DFT results

1. Al0.25Ga0.75N with SiO2 films on its polar faces, N atom (bonded to 1 Al at 1.90 Å and 3 Ga at 1.95 to 1.97 Å; 3.9 Å from the defect's centre; 5.9 Å into the Al0.25Ga0.75N from the interface at the N face (000-1) of Al0.25Ga0.75N) at interstitial H (charge -1; 4.5 Å into the Al0.25Ga0.75N from the interface at the N face (000-1) of Al0.25Ga0.75N) in a stack: DFT-HSE06 (remark: one small model of the interface) IAO partial charge on N in the ground state -0.91 e
2. Al0.25Ga0.75N with Si3N4 films on its polar faces, N atom (bonded to 1 H at 1.05 Å, 1 N at 1.52 Å and 2 Si at 1.92 to 1.96 Å; 1.5 Å from the defect's centre; 2.2 Å into the amorphous Si3N4 from the interface at the metal face (0001) of Al0.25Ga0.75N) at an N dangling bond (backed by two Si and one Ga) (charge +1; 1.4 Å into the amorphous Si3N4 from the interface at the metal face (0001) of Al0.25Ga0.75N) in a stack: DFT-HSE06 (remark: one small model of the interface) IAO partial charge on N in the ground state -0.54 e
3. GaN with Si3N4 films on its polar faces, N atom (bonded to 3 Si at 1.71 to 1.83 Å; 4.8 Å from the defect's centre; 5.3 Å into the amorphous Si3N4 from the interface at the N face (000-1) of GaN) at an N vacancy (charge -1; 5.1 Å into the amorphous Si3N4 from the interface at the Ga face (0001) of GaN) in a stack: DFT-HSE06 (remark: one small model of the interface; includes a wider rearrangement of the stack; atoms move off their sites; a lower structure may be missing) IAO partial charge on N in the ground state -1.12 e
4. HfO2/GaN(0001), N atom (bonded to 4 Ga at 1.88 to 2.04 Å; 1.9 Å from the defect's centre; 1.5 Å into the GaN from the interface at the Ga face (0001) of GaN) at a Ga dangling bond (backed by three N) (charge +1; 1.2 Å into the GaN from the interface at the Ga face (0001) of GaN) in a stack: DFT-HSE06 (remark: one small model of the interface) IAO partial charge on N in the ground state -0.86 e